Computed values

1. gaseous CdCl, name: cadmium monochloride: B2GP-PLYP-D3(BJ)//ωB97X-D3(BJ) (remark: not checked against measurements) ionization energy without geometry relaxation 8.74 eV, IE_ad 8.67 eV, vertical first electron affinity 2.08 eV, adiabatic electron affinity (EA_a) 2.35 eV, anion vertical electron detachment energy (VEDE) 2.68 eV
2. gaseous In(OSiH3), name: (siloxo)indium: r²SCAN-D4//ωB97X-D3(BJ) (remark: not checked against measurements) ionization energy without geometry relaxation 9.43 eV, IE_ad 9.08 eV, vertical first electron affinity 0.36 eV, adiabatic electron affinity (EA_a) 0.48 eV, anion vertical electron detachment energy (VEDE) 0.62 eV
3. gaseous As(OH), name: hydroxoarsenic: CCSD(T)//ωB97X-D3(BJ) (remark: not checked against measurements) ionization energy without geometry relaxation 8.55 eV, IE_ad 8.42 eV, vertical first electron affinity 0.67 eV, adiabatic electron affinity (EA_a) 0.79 eV, anion vertical electron detachment energy (VEDE) 0.86 eV
4. gaseous Ga(allyl), name: (allyl)gallium: B2GP-PLYP-D3(BJ)//ωB97X-D3(BJ) (remark: not checked against measurements) ionization energy without geometry relaxation 7.91 eV, IE_ad 7.26 eV